Calculated properties

[SCAN] HgZn7S6Se2 (space group P3m1): average volume per atom = 20.9 Å³ per atom